- PtGaTe3Cl in P-3m1, (0001) surface: r2SCAN+D4 surface energy γ 0.1 J m⁻²
- InGaAs2 in F-43m, (311) surface: r2SCAN+rVV10 surface energy γ 0.9 J m⁻²
- tetragonal W2AlSi3(001) surface in P4mm, No. 99: r2SCAN surface energy γ 2.2 J m⁻²
- orthorhombic CuHgPS4(310) surface in Pna21, No. 33: r2SCAN surface energy γ 0.1 J m⁻²
- monoclinic Ni3Al4O9(001) surface in Cm, No. 8: r2SCAN surface energy γ 1.4 J m⁻²
- tetragonal Ti2RuIr2Ge2(111) surface in I-42d, No. 122: r2SCAN (remark: may be polar) surface energy γ 2.2 J m⁻²
- orthorhombic Cu2ZnGeSe2S2(110) surface in Pmn21, No. 31: r2SCAN surface energy γ 0.3 J m⁻²
- tetragonal CsSc4SiO2Te2(001) surface in P4/mmm, No. 123: r2SCAN surface energy γ 0.3 J m⁻²